Relaxed structures from a DFT study of SiBrCH3 adsorbed on Mo(110)

They can include metastable forms and reference structures, such as a clean host or a free molecule. Learned potentials proposed many of the starting structures, and made any amorphous part.

A slab (BrCH3Mo64Si), relaxed in rev-vdW-DF2 with the first 32 atoms held:
70
Lattice="10.9074 0 0 -3.6358 10.2836 0 0 0 25" pbc="T T F"
Mo 0 0 6
Mo 2.727 0 6
Mo 5.454 0 6
Mo 8.181 0 6
Mo -0.909 2.571 6
Mo 1.818 2.571 6
Mo 4.545 2.571 6
Mo 7.272 2.571 6
Mo -1.818 5.142 6
Mo 0.909 5.142 6
Mo 3.636 5.142 6
Mo 6.363 5.142 6
Mo -2.727 7.713 6
Mo 0 7.713 6
Mo 2.727 7.713 6
Mo 5.454 7.713 6
Mo 0.909 1.285 8.226
Mo 3.636 1.285 8.226
Mo 6.363 1.285 8.226
Mo 9.089 1.285 8.226
Mo 0 3.856 8.226
Mo 2.727 3.856 8.226
Mo 5.454 3.856 8.226
Mo 8.181 3.856 8.226
Mo -0.909 6.427 8.226
Mo 1.818 6.427 8.226
Mo 4.545 6.427 8.226
Mo 7.272 6.427 8.226
Mo -1.818 8.998 8.226
Mo 0.909 8.998 8.226
Mo 3.636 8.998 8.226
Mo 6.363 8.998 8.226
Mo 0.021 0.023 10.421
Mo -0.908 2.576 10.448
Mo 3.622 5.108 10.422
Mo 8.187 0.006 10.458
Mo 1.817 2.569 10.455
Mo 4.536 2.562 10.456
Mo 7.263 2.579 10.477
Mo 0.901 5.14 10.457
Mo 6.36 5.142 10.498
Mo 9.07 5.156 10.487
Mo -2.726 7.726 10.461
Mo -0.005 7.713 10.462
Mo 2.721 7.713 10.462
Mo 5.458 7.713 10.456
Mo -0.899 10.281 10.466
Mo 1.828 10.279 10.473
Mo 0.908 1.28 12.577
Mo 3.624 1.29 12.601
Mo 6.378 1.251 12.588
Mo 9.073 1.296 12.609
Mo 8.279 3.789 12.63
Mo 0.009 3.858 12.604
Mo 2.753 3.859 12.595
Mo -0.913 6.441 12.595
Mo 1.791 6.444 12.606
Mo 4.451 6.399 12.589
Mo -1.805 8.981 12.614
Mo 0.918 8.993 12.609
Mo 6.412 9.046 12.592
Mo 5.411 3.9 12.659
Mo 3.643 8.995 12.682
Mo 7.194 6.479 12.751
Si 5.365 7.79 14.428
Br 7.009 4.563 14.748
C 5.349 7.725 16.315
H 5.137 6.703 16.66
H 6.321 8.046 16.715
H 4.567 8.396 16.699

A slab (BrCH3Mo64Si), relaxed in rev-vdW-DF2 with the first 32 atoms held:
70
Lattice="10.9074 0 0 -3.6358 10.2836 0 0 0 25" pbc="T T F"
Mo 0 0 6
Mo 2.727 0 6
Mo 5.454 0 6
Mo 8.181 0 6
Mo -0.909 2.571 6
Mo 1.818 2.571 6
Mo 4.545 2.571 6
Mo 7.272 2.571 6
Mo -1.818 5.142 6
Mo 0.909 5.142 6
Mo 3.636 5.142 6
Mo 6.363 5.142 6
Mo -2.727 7.713 6
Mo 0 7.713 6
Mo 2.727 7.713 6
Mo 5.454 7.713 6
Mo 0.909 1.285 8.226
Mo 3.636 1.285 8.226
Mo 6.363 1.285 8.226
Mo 9.089 1.285 8.226
Mo 0 3.856 8.226
Mo 2.727 3.856 8.226
Mo 5.454 3.856 8.226
Mo 8.181 3.856 8.226
Mo -0.909 6.427 8.226
Mo 1.818 6.427 8.226
Mo 4.545 6.427 8.226
Mo 7.272 6.427 8.226
Mo -1.818 8.998 8.226
Mo 0.909 8.998 8.226
Mo 3.636 8.998 8.226
Mo 6.363 8.998 8.226
Mo 2.744 0.023 10.42
Mo 9.995 2.553 10.436
Mo 6.346 5.118 10.42
Mo 2.742 7.722 10.436
Mo 0.003 0.003 10.468
Mo 1.808 2.58 10.469
Mo 4.538 2.576 10.457
Mo 7.275 2.565 10.465
Mo -1.811 5.135 10.48
Mo 3.623 5.148 10.469
Mo 0.895 5.152 10.485
Mo -2.725 7.711 10.457
Mo 0.008 7.708 10.48
Mo 5.452 7.709 10.468
Mo 1.825 10.283 10.465
Mo 4.557 10.275 10.473
Mo 0.885 1.312 12.609
Mo 3.63 1.279 12.594
Mo 6.358 1.288 12.595
Mo 9.106 1.268 12.606
Mo 0 3.846 12.63
Mo 2.801 3.804 12.613
Mo 8.186 3.835 12.593
Mo 5.458 3.864 12.594
Mo 1.826 6.43 12.631
Mo 4.512 6.44 12.609
Mo 7.228 6.361 12.598
Mo 0.931 9 12.593
Mo 3.657 8.988 12.606
Mo -1.77 9.062 12.597
Mo -1.005 6.494 12.741
Mo 6.38 8.985 12.685
Si 8.125 7.755 14.436
Br 0.442 5.47 14.732
C 8.131 7.738 16.324
H 7.659 6.817 16.695
H -1.744 7.79 16.7
H 7.572 8.604 16.708

A slab (BrCH3Mo64Si), relaxed in rev-vdW-DF2 with the first 32 atoms held:
70
Lattice="10.9074 0 0 -3.6358 10.2836 0 0 0 25" pbc="T T F"
Mo 0 0 6
Mo 2.727 0 6
Mo 5.454 0 6
Mo 8.181 0 6
Mo -0.909 2.571 6
Mo 1.818 2.571 6
Mo 4.545 2.571 6
Mo 7.272 2.571 6
Mo -1.818 5.142 6
Mo 0.909 5.142 6
Mo 3.636 5.142 6
Mo 6.363 5.142 6
Mo -2.727 7.713 6
Mo 0 7.713 6
Mo 2.727 7.713 6
Mo 5.454 7.713 6
Mo 0.909 1.285 8.226
Mo 3.636 1.285 8.226
Mo 6.363 1.285 8.226
Mo 9.089 1.285 8.226
Mo 0 3.856 8.226
Mo 2.727 3.856 8.226
Mo 5.454 3.856 8.226
Mo 8.181 3.856 8.226
Mo -0.909 6.427 8.226
Mo 1.818 6.427 8.226
Mo 4.545 6.427 8.226
Mo 7.272 6.427 8.226
Mo -1.818 8.998 8.226
Mo 0.909 8.998 8.226
Mo 3.636 8.998 8.226
Mo 6.363 8.998 8.226
Mo 4.545 2.574 10.448
Mo 6.377 5.17 10.417
Mo -0.925 10.255 10.421
Mo 8.168 0.024 10.46
Mo 10.898 0.001 10.468
Mo 1.816 2.567 10.47
Mo 7.271 2.573 10.469
Mo 9.997 2.57 10.462
Mo -1.809 5.139 10.464
Mo 0.908 5.125 10.454
Mo 3.632 5.151 10.484
Mo 0.01 7.7 10.467
Mo 2.729 7.712 10.476
Mo 5.443 7.725 10.476
Mo 8.18 7.711 10.454
Mo 1.82 10.281 10.47
Mo 3.592 1.23 12.597
Mo 0.878 1.301 12.612
Mo 9.073 1.293 12.607
Mo 0.013 3.847 12.607
Mo 8.201 3.844 12.603
Mo 5.498 3.913 12.595
Mo -0.898 6.429 12.605
Mo 1.79 6.431 12.635
Mo 4.624 6.394 12.634
Mo 7.274 6.434 12.592
Mo -1.82 8.999 12.588
Mo 0.866 9.025 12.613
Mo 3.585 9.044 12.635
Mo 6.388 9 12.592
Mo 6.34 1.286 12.686
Mo 2.731 3.817 12.665
Si 4.54 2.578 14.431
Br 3.275 7.307 14.711
C 4.514 2.577 16.319
H 3.717 1.916 16.688
H 5.48 2.221 16.706
H 4.339 3.595 16.695

A slab (BrCH3Mo64Si), relaxed in rev-vdW-DF2 with the first 32 atoms held:
70
Lattice="10.9074 0 0 -3.6358 10.2836 0 0 0 25" pbc="T T F"
Mo 0 0 6
Mo 2.727 0 6
Mo 5.454 0 6
Mo 8.181 0 6
Mo -0.909 2.571 6
Mo 1.818 2.571 6
Mo 4.545 2.571 6
Mo 7.272 2.571 6
Mo -1.818 5.142 6
Mo 0.909 5.142 6
Mo 3.636 5.142 6
Mo 6.363 5.142 6
Mo -2.727 7.713 6
Mo 0 7.713 6
Mo 2.727 7.713 6
Mo 5.454 7.713 6
Mo 0.909 1.285 8.226
Mo 3.636 1.285 8.226
Mo 6.363 1.285 8.226
Mo 9.089 1.285 8.226
Mo 0 3.856 8.226
Mo 2.727 3.856 8.226
Mo 5.454 3.856 8.226
Mo 8.181 3.856 8.226
Mo -0.909 6.427 8.226
Mo 1.818 6.427 8.226
Mo 4.545 6.427 8.226
Mo 7.272 6.427 8.226
Mo -1.818 8.998 8.226
Mo 0.909 8.998 8.226
Mo 3.636 8.998 8.226
Mo 6.363 8.998 8.226
Mo 8.197 0.023 10.42
Mo 4.541 2.553 10.436
Mo 0.893 5.118 10.42
Mo -2.711 7.722 10.436
Mo 0.007 -0.001 10.465
Mo 5.456 0.003 10.468
Mo 1.821 2.565 10.465
Mo 7.262 2.58 10.469
Mo 9.992 2.576 10.457
Mo 3.643 5.135 10.48
Mo 9.077 5.148 10.469
Mo 6.349 5.152 10.485
Mo -0.002 7.709 10.468
Mo 2.729 7.712 10.457
Mo 5.462 7.709 10.48
Mo -0.897 10.275 10.473
Mo 0.905 1.288 12.595
Mo 3.652 1.268 12.606
Mo 6.34 1.312 12.609
Mo 9.084 1.279 12.594
Mo 2.733 3.835 12.593
Mo 5.454 3.847 12.631
Mo 8.255 3.804 12.613
Mo 0.005 3.864 12.594
Mo -0.942 6.441 12.609
Mo 1.773 6.361 12.597
Mo 7.281 6.431 12.631
Mo -1.796 8.989 12.606
Mo 6.385 9 12.593
Mo 3.683 9.062 12.597
Mo 4.449 6.496 12.741
Mo 0.927 8.986 12.685
Si 2.67 7.752 14.436
Br 5.897 5.472 14.732
C 2.687 7.747 16.324
H 2.78 6.717 16.699
H 1.751 8.179 16.707
H 3.532 8.343 16.696

A slab (BrCH3Mo64Si), relaxed in rev-vdW-DF2 with the first 32 atoms held:
70
Lattice="10.9074 0 0 -3.6358 10.2836 0 0 0 25" pbc="T T F"
Mo 0 0 6
Mo 2.727 0 6
Mo 5.454 0 6
Mo 8.181 0 6
Mo -0.909 2.571 6
Mo 1.818 2.571 6
Mo 4.545 2.571 6
Mo 7.272 2.571 6
Mo -1.818 5.142 6
Mo 0.909 5.142 6
Mo 3.636 5.142 6
Mo 6.363 5.142 6
Mo -2.727 7.713 6
Mo 0 7.713 6
Mo 2.727 7.713 6
Mo 5.454 7.713 6
Mo 0.909 1.285 8.226
Mo 3.636 1.285 8.226
Mo 6.363 1.285 8.226
Mo 9.089 1.285 8.226
Mo 0 3.856 8.226
Mo 2.727 3.856 8.226
Mo 5.454 3.856 8.226
Mo 8.181 3.856 8.226
Mo -0.909 6.427 8.226
Mo 1.818 6.427 8.226
Mo 4.545 6.427 8.226
Mo 7.272 6.427 8.226
Mo -1.818 8.998 8.226
Mo 0.909 8.998 8.226
Mo 3.636 8.998 8.226
Mo 6.363 8.998 8.226
Mo 0.016 0.027 10.425
Mo 1.826 2.58 10.467
Mo 4.548 2.563 10.465
Mo 7.273 2.571 10.457
Mo 9.994 2.574 10.461
Mo 0.904 5.144 10.465
Mo 3.634 5.137 10.467
Mo 6.36 5.146 10.471
Mo 9.084 5.146 10.462
Mo -2.724 7.724 10.467
Mo -0.002 7.715 10.456
Mo 2.732 7.711 10.467
Mo 5.452 7.705 10.457
Mo -0.907 10.279 10.466
Mo 1.823 10.277 10.465
Mo 4.546 10.282 10.469
Mo 0.906 1.276 12.585
Mo 3.63 1.284 12.602
Mo 6.367 1.284 12.607
Mo 9.076 1.298 12.609
Mo 2.713 3.84 12.597
Mo 5.468 3.818 12.597
Mo 0.001 3.853 12.598
Mo 8.175 3.853 12.606
Mo -0.921 6.425 12.602
Mo 1.777 6.429 12.578
Mo 7.281 6.403 12.638
Mo -1.812 8.983 12.605
Mo 0.919 8.997 12.604
Mo 3.636 9.022 12.623
Mo 6.343 9.033 12.61
Mo 4.529 6.385 12.667
H 3.635 6.203 14.64
Si 5.883 7.629 14.584
C 4.343 6.763 15.33
H 3.698 7.505 15.824
H 4.689 6.011 16.053
Br 7.304 7.593 16.389
